First-principles data

formula; space group; system; functional; substitution energy [eV]
PbF2; Immm, orthorhombic; Cu_Pb center, under +1.6% of biaxial strain in the (110) plane, 1 in 8; PBEsol; 3.52